Crystal  Space group  Case  Theory  Remark  Result
orthorhombic FeReB2  Amm2  -  PBEsol+DMFT  -  largest screened d-shell local moment in the paramagnetic phase 1.031 μB; max. d-shell μ_inst 1.941 μB; mass enhancement m*/m 2.204
orthorhombic PbNi5  Cmmm  -  PBEsol+DMFT  -  largest screened d-shell local moment in the paramagnetic phase 0.236 μB; max. d-shell μ_inst 1.018 μB; mass enhancement m*/m 1.969
trigonal MoNbSSe3  P3m1  -  PBEsol+DMFT  -  largest screened d-shell local moment in the paramagnetic phase 0.236 μB; max. d-shell μ_inst 1.758 μB; mass enhancement m*/m 1.147
orthorhombic AlCo3Mn2  Cmmm  +2.25% biaxial strain parallel to (100)  PBEsol+DMFT  -  largest screened d-shell local moment in the paramagnetic phase 3.309 μB; max. d-shell μ_inst 3.519 μB
monoclinic CoB2O4  C2/c  -  PBEsol+DMFT  not the ground state  largest screened d-shell local moment in the paramagnetic phase 2.887 μB; max. d-shell μ_inst 2.906 μB
orthorhombic MnCr5  Cmmm  -  PBEsol+DMFT  -  largest screened d-shell local moment in the paramagnetic phase 1.545 μB; max. d-shell μ_inst 2.556 μB; mass enhancement m*/m 1.945
CrS2  Pa-3  -  PBEsol+DMFT  -  largest screened d-shell local moment in the paramagnetic phase 2.698 μB; max. d-shell μ_inst 3.052 μB
tetragonal Co2YSi2  I4/mmm  constrained to the YAu2Si2 lattice  PBEsol+DMFT  -  largest screened d-shell local moment in the paramagnetic phase 0.414 μB; max. d-shell μ_inst 1.435 μB; mass enhancement m*/m 1.676
rhombohedral CrSiTe3  R-3  under uniaxial strain of +0.8% in the [1-100] direction  PBEsol+DMFT  -  largest screened d-shell local moment in the paramagnetic phase 3.458 μB; max. d-shell μ_inst 3.651 μB
tetragonal AlNi2Pd  P4/mmm  -  PBEsol+DMFT  -  largest screened d-shell local moment in the paramagnetic phase 0.232 μB; max. d-shell μ_inst 1.009 μB; mass enhancement m*/m 1.860
orthorhombic CuRhScSi2  F222  -  PBEsol+DMFT  -  largest screened d-shell local moment in the paramagnetic phase 0.071 μB; max. d-shell μ_inst 1.124 μB; mass enhancement m*/m 1.034
orthorhombic Ir3FeRb2As4  C222  -  PBEsol+DMFT  -  largest screened d-shell local moment in the paramagnetic phase 0.071 μB; max. d-shell μ_inst 1.686 μB; mass enhancement m*/m 1.120
cubic Ru2ZrSi  Fm-3m  at 6 gigapascals  PBEsol+DMFT  -  largest screened d-shell local moment in the paramagnetic phase 0.000 μB; max. d-shell μ_inst 1.431 μB
rhombohedral In2Pd3Sc2  R-3m  -  PBEsol+DMFT  -  largest screened d-shell local moment in the paramagnetic phase 0.023 μB; max. d-shell μ_inst 0.714 μB; mass enhancement m*/m 1.005
tetragonal Fe2LaSi2  I4/mmm  -  PBEsol+DMFT  -  largest screened d-shell local moment in the paramagnetic phase 0.286 μB; max. d-shell μ_inst 1.716 μB; mass enhancement m*/m 1.348
CdI2-type VTe2  -  under +4.5% shear between [1-100] and [11-20]  PBEsol+DMFT  -  largest screened d-shell local moment in the paramagnetic phase 1.117 μB; max. d-shell μ_inst 2.162 μB; mass enhancement m*/m 2.116
triclinic CuCs3F6  P-1  at 4 gigapascals  PBEsol+DMFT  -  largest screened d-shell local moment in the paramagnetic phase 1.796 μB; max. d-shell μ_inst 1.844 μB
2H-NbS2  -  under +6.75% shear between [1-100] and [0001]  PBEsol+DMFT  -  largest screened d-shell local moment in the paramagnetic phase 0.246 μB; max. d-shell μ_inst 1.691 μB; mass enhancement m*/m 1.168
γ-AlTi  P4/mmm  -  PBEsol+DMFT  -  largest screened d-shell local moment in the paramagnetic phase 0.302 μB; max. d-shell μ_inst 1.660 μB; mass enhancement m*/m 1.307
trigonal PtHfTiSe6  P312  -  PBEsol+DMFT  -  largest screened d-shell local moment in the paramagnetic phase 0.033 μB; max. d-shell μ_inst 1.447 μB
C40 CrSi2  -  -  PBEsol+DMFT  -  largest screened d-shell local moment in the paramagnetic phase 0.066 μB; max. d-shell μ_inst 1.808 μB
RhB  P-6m2  -  PBEsol+DMFT  -  largest screened d-shell local moment in the paramagnetic phase 0.047 μB; max. d-shell μ_inst 1.275 μB; mass enhancement m*/m 1.067
tetragonal RhCaSi  P4/nmm  -  PBEsol+DMFT  -  largest screened d-shell local moment in the paramagnetic phase 0.036 μB; max. d-shell μ_inst 1.137 μB; mass enhancement m*/m 1.026
Sr2RuAuSi2  P-4m2  -  PBEsol+DMFT  -  largest screened d-shell local moment in the paramagnetic phase 0.062 μB; max. d-shell μ_inst 1.409 μB; mass enhancement m*/m 1.036
trigonal TiBaP2S8  P-3  -  PBEsol+DMFT  -  largest screened d-shell local moment in the paramagnetic phase 0.034 μB; max. d-shell μ_inst 1.441 μB
Sc2NiIn  P4/mmm  -  PBEsol+DMFT  -  largest screened d-shell local moment in the paramagnetic phase 0.071 μB; max. d-shell μ_inst 1.008 μB; mass enhancement m*/m 1.097
hexagonal Nb4GePN2  P-6m2  -  PBEsol+DMFT  -  largest screened d-shell local moment in the paramagnetic phase 0.105 μB; max. d-shell μ_inst 1.683 μB; mass enhancement m*/m 1.085
cubic BiCo4In4Sb3  P-43m  -  PBEsol+DMFT  -  largest screened d-shell local moment in the paramagnetic phase 0.169 μB; max. d-shell μ_inst 1.349 μB; mass enhancement m*/m 1.285
Hf3Co3Ni3In2Ga  Imm2  -  PBEsol+DMFT  -  largest screened d-shell local moment in the paramagnetic phase 0.592 μB; max. d-shell μ_inst 1.487 μB; mass enhancement m*/m 1.783
trigonal FeInCaF6  P3m1  -  PBEsol+DMFT  -  largest screened d-shell local moment in the paramagnetic phase 4.837 μB; max. d-shell μ_inst 4.852 μB
ZrRh2Cu  Fm-3m  on the lattice of NbRh2Cu  PBEsol+DMFT  -  largest screened d-shell local moment in the paramagnetic phase 0.043 μB; max. d-shell μ_inst 1.172 μB; mass enhancement m*/m 1.067
orthorhombic CuSr2O3  Immm  +1% biaxial strain parallel to (010)  PBEsol+DMFT  -  largest screened d-shell local moment in the paramagnetic phase 0.154 μB; max. d-shell μ_inst 0.764 μB; mass enhancement m*/m 1.666